Calculated properties

| compound | space group | system | functional | remark | cell spin magnetic moment [Bohr magnetons] | max. atomic spin moment ms [Bohr magnetons] |
|---|---|---|---|---|---|---|
| BaFe2B2O7 | R32 | point defect S_O (2-fold site), 1/28 substitution | DFT (PBEsol) | not the ground state | 40 | 3.704 |